DFT results

We ran r2SCAN meta-GGA on the (001) facet of ScFe4Si2 in P42/mnm (3.7 Å film) (remark: doubtful) and found that its work function Φ is 4.8 eV.

We ran r²SCAN+D3(BJ) on Se on the S site (Se_S) (next to 1 Zn) in Zn2In2S5 in R3m (1 in 20) and found that its substitution energy is 0.4 eV.

When YHf4Co5 in P4/mmm is calculated with r2SCAN meta-GGA, the a is 3.199 angstrom, the c is 16.14 angstrom, the density is 11.03 g cm⁻³, the ⟨dNN⟩ is 2.733 angstrom and the minimum interatomic distance is 2.664 angstrom.

We ran r²SCAN+D3(BJ) on MgLa2Sn9 in P4/mmm and found that its average DOS within approximately ±0.4 eV of the Fermi level is 0.466 states/eV per atom.

We ran r²SCAN+SOC on Sc2Pt3Sn in P-3m1 and found that its calculated electronic band gap is 0.0 eV.

We ran HSE06 hybrid DFT on La6Ir2CoAu in R3 and found that its average DOS within approximately ±0.4 eV of the Fermi level is 0.639 states/eV per atom.

We ran r2SCAN meta-GGA on In on the Ti site (In_Ti) in orthorhombic barium titanium oxide (1 in 8) (remark: doubtful: the moment doesn't fit the electron count, so bands are partly filled on this k-mesh) and found that its total magnetization of the cell is 0.555 Bohr magnetons and its maximum local spin moment is 0.036 Bohr magnetons.

We ran r2SCAN meta-GGA on Sc2Cu2Bi in P4/mbm and found that its a is 6.965 angstrom and its c is 3.903 angstrom.

We ran r2SCAN meta-GGA on a neutral Sb-on-Ga antisite (Sb_Ga) (site 5 of 5) in Ga5Al2As4Sb3 in P1 (42-atom cell) and found that its mean outward relaxation of the nearest neighbours around the defect is 0.268 angstrom and its greatest distance moved by any host atom is 0.323 angstrom.

When a (0001) film of Pt3Ag2 (about 12 Å thick, with Ni for the outermost Pt) is calculated with HSE06 hybrid DFT, the average DOS within approximately ±0.2 eV of the Fermi level is 0.296 states/eV per atom, the DOS spin polarization near EF is -13.52 % and the maximum local spin moment is 1.081 Bohr magnetons.

We ran r2SCAN meta-GGA on a 2D form of Sc2BiSbTe6 and found that its a is 4.262 angstrom, its b lattice parameter is 7.383 angstrom and its separation of the outermost nuclei along the surface normal is 7.154 angstrom.

When Zr on the La site (Zr_La) in LaScGeO5 in C2/c (1 in 4) is calculated with TASK, the calculated largest gap near EF is 3.864 eV and the calculated energy gap between occupied and unoccupied states is 1.486 eV.